First-principles data

Formula; Case; Method; Remark; Result
α-cristobalite SiO2(101) with 4.9 single silanols per nm²; "band of the Si-O stretch of OH bonded to Si (mixed with the bend of OH bonded to Si; motion of the slab's own bonds; the higher in wavenumber of 2 such; 6 modes per cell) at the reacting site before the step O-HfCl3* + Me2NNH2 → O-HfCl2(NHNMe2)* + HCl (earlier: HfCl4 binds at O-H and loses Cl as HCl), 1.6 nm² cell"; GGA-PBEsol; not checked against measurements; integrated IR absorption intensity per cell, polarised along the surface normal 270 km/mol
Co(iPr-amd)2 adsorbed on Co/Si-terminated CoSi(100) precovered with 20.5 Co per nm²; 1.56 nm² cell, iPr-amd: N,N'-diisopropylacetamidinate; rev-vdW-DF2; -; "q_Bader(ads) -0.63 e; work function shift upon adsorption -1.45 eV; highest harmonic wavenumber of the adsorbate 3099 cm⁻¹"